## Bi3SbS2Te4 in R3m, -1.2% biaxial strain in the (0001) plane
r²SCAN+D3(BJ) results
V/N: 30.8 Å3/atom

## CaLaY2Te4 in Imma, Imma order with 62% unlike pairs
DFT-PBEsol results
V/N: 29.9 Å3/atom

## SnPtS4 in P-4m2
DFT (r2SCAN) results
V/N: 22.1 Å3/atom

## LuMoO4 in C2/c
PET-OMat-S (machine-learned potential) results
V/N: 11.9 Å3/atom

## CsNaBi2Ti4O12 in Amm2, -0.5% biaxial strain in the (001) plane
MACE-MPA-0 (machine-learned potential) results
V/N: 14.7 Å3/atom

## HfSn2PtS8 in C2/m
DFT (r2SCAN) results
V/N: 22.7 Å3/atom

## Sr3CaZn4O8 in Pm
DFT-PBEsol results
V/N: 13.2 Å3/atom

## PbCdZnSe3 in P3m1
hybrid DFT (HSE06) results
V/N: 30.0 Å3/atom